Computed values

Crystal; Symmetry; Case; Functional; Remark; DOS within ~0.4 eV of E_F [states/eV per atom]
Ba2MgCu3Sb2P2; Pm, No. 6; 2 + 2 superlattice; r²SCAN; doubtful: this method may have relaxed the cell to another structure than the given one; 0.223
TaVSi4; P4/mmm, No. 123; 1 + 1 superlattice; GGA-PBEsol; -; 0.348